the reaction CH2CCHCCH2* → CH2CCH* + CH2C* on Al/Sc-terminated Al3Sc(111) by RPBE//rev-vdW-DF2 (remark: not checked against measurements) => energy of reaction with all species adsorbed separately 0.19 eV
In2O3 with an amorphous structure, In atom (bonded to 6 O; 3.43 Å from the defect) at interstitial H (charge -1; as H on metal; nearest metals In at 2.0 Å, In at 2.0 Å, In at 2.6 Å, In at 2.8 Å and In at 3.4 Å) by r2SCAN meta-GGA (remark: not checked against measurements; a learned potential made the glass; usually not the lowest form at this charge; without the cell's charged background, about 0.2 eV higher per unit of positive charge; with the core hole its sign may differ) => In 1s XPS binding energy shift (initial-state approximation) referenced to the mean of all In sites in the defect-free film 0.14 eV, In 1s BE shift (initial state only, same atom, defective minus pristine) -0.02 eV
silicon, carbon at an interstitial site complexed with hydrogen at an interstitial site (C_i–H_i), Cs geometry, charge q = +1 by HSE06 at r2SCAN's lattice => bond length r(C–H) at the defect centre (64-site cell, one-point Brillouin-zone sampling) 1.098 angstrom
dissociative (e,2e) ionization of gas-phase Ni(CO)2(OH2) to CO⁺ and neutral Ni(CO)(OH2) by PBE0-D3(BJ)//ωB97X-D3(BJ) (remark: not checked against measurements) => thermodynamic threshold energy at 0 K 15.27 eV
V_O–NH complex near the a-SiO2/a-InGaZnO4 interface (model 2), depth in a-SiO2 = 0.4 Å, relative to interface 1 by HISS (remark: one site in one model; includes a wider rearrangement of the stack; not checked against measurements) => free-radical NH binding energy (positive for binding), total charge 0 unchanged 5.01 eV, binding energy with respect to a gas-phase NH radical (positive when bound) for E_F at the valence band edge of amorphous InGaZnO4 0.79 eV, E_bind relative to a free NH radical (E_F = E_V + E_g/2 in amorphous InGaZnO4, positive if exothermic) 4.34 eV, E_b(NH) (free-radical reference, E_F = E_CBM of a-InGaZnO4, positive if bound) 5.01 eV
substitutional P at the Ti site 2.8 Å below the Si/Ti-terminated C54-TiSi2(131) surface, lattice constants ordered a < b < c, phosphorus displaced from the site upon relaxation by r2SCAN+rVV10 on rescaled rev-vdW-DF2 geometries (remark: the same calculation in rev-vdW-DF2 missed its lab check on pure metals; metastable, as a structure with a displaced host atom lies lower) => ΔE_sub (P from PH3(g) − 3/2 H2(g), Ti to Ti(s)) 3.58 eV, energy change on moving the impurity to this site from an equivalent site 4.6 Å below the surface -0.30 eV
bare cubic TaN(100), distorted, MoO2Cl2 adsorbed, in-plane cell area 1.54 nm² by optB88-vdW//r2SCAN+rVV10 (remark: not checked against measurements; its electronic state is in doubt; the ideal slab's distortion is peculiar to this cell) => E_ads of the molecule (negative = bound) -5.98 eV
non-crystalline InGaZnO4 formed by cooling at 3 kelvin per picosecond, O atom (bonded to 2 In, 1 Ga and 1 Zn at 1.80 to 2.47 Å), pristine structure from quench run 3 by r2SCAN with semicore states (remark: such values missed their lab check; a learned potential made the glass) => NQCC C_Q for ¹⁷O 2.14 MHz
adsorbed BF2 on W(110) by rev-vdW-DF2 (remark: this method missed its lab check) => formation energy referenced to gas-phase HF, BH3 and H2 -3.45 eV
antipolar orthorhombic (Pbca) HfO2 doped with 9.38 cat.% Ti, stress-free, Hf29Ti3O64 SQS supercell, one configuration by r2SCAN+rVV10 (remark: not checked against measurements) => E − E_Pca2_1 -15.3 meV per formula unit
single Cl-for-O substitution in an amorphous oxide with cation composition In:Ga:Zn = 5:1:3, O site, bond lengths before defect formation: 1.79 Å to Ga, 1.88 Å to Zn, 2.10 Å to In, ε_F at CBM, vs. ½Cl2 and ½O2 by DD-PBE0 (remark: a learned potential made the glass; not checked against measurements; one site in one model) => E_form, charge state +1 2.26 eV, E_form, charge state -1 3.63 eV
the gas-phase protolysis Pt(CH3)3Cp + HCl → Pt(CH3)2CpCl + CH4 by transition-state theory with Eckart tunneling on PW6B95-D3(BJ)//ωB97X-D3(BJ) (remark: the same calculation in ωB97M-V missed its lab check on rates) => log10 of the bimolecular rate constant in cm³/(molecule·s) at 100 °C (high-pressure limit) -31.0, log10 of the bimolecular rate constant in cm³/(molecule·s) at 200 °C (high-pressure limit) -27.4, log10 of the bimolecular rate constant in cm³/(molecule·s) at 300 °C (high-pressure limit) -25.1, log10 of the bimolecular rate constant in cm³/(molecule·s) at 400 °C (high-pressure limit) -23.4
wurtzite ZnO with La on 4.17% of the cation sites and compensating vacancies on 2.08% of the cation sites, stress-free, one quasi-random Zn45La2O48 cell by r2SCAN meta-GGA (remark: not checked against measurements) => ε_⊥(0) relative to c at fixed strain 10.68, ε_33^S (static) 10.94
amorphous In-Zn oxide (In:Zn = 1:2), O atom (bonded to 3 In; to 3 In and 1 Zn without the defect; 2.07 Å from the defect) at an O vacancy (charge +2; the missing O was bonded to 4 In; nearest metals In at 2.4 Å, In at 2.4 Å, In at 2.5 Å, In at 2.7 Å and Zn at 3.0 Å) by HSE06 on r2SCAN geometries (remark: such values missed their lab check; a learned potential made the glass; the structure isn't a minimum in HSE06) => NQCC C_Q for ¹⁷O 4.25 MHz
α-cristobalite SiO2(101) with single silanols (one OH per surface Si) at 4.9 per nm², reaction O-SiMe3* + ZnEt2 → O-ZnEt* + SiMe3Et (inhibitor's displacement; following O-H* + SiMe3(NMe2) → O-SiMe3* + HNMe2; the grafted Si is bonded to one O of the surface), in-plane supercell area 1.63 nm² by r2SCAN+rVV10 => transition-state Bader charge of the reacting O atom -1.63 e, transition-state Bader charge of the reacting Si atom 2.86 e, transition-state Bader charge of the reacting Zn atom 0.99 e, transition-state Bader charge of the reacting C atom -0.50 e
monoclinic (P21/c) Hf0.5Zr0.5O2 with La on 3.12% of the cation sites, Y on 3.12% of the cation sites and compensating vacancies on 1.56% of the O sites, stress-free, one quasi-random Hf15Zr15LaYO63 cell by DFT-LDA => one third of the trace of the static dielectric tensor at fixed strain 18.7, lowest principal low-frequency permittivity at constant strain, electronic plus ionic 15.7, intermediate principal value of the clamped static dielectric tensor 19.6, largest principal static dielectric constant at fixed strain 20.9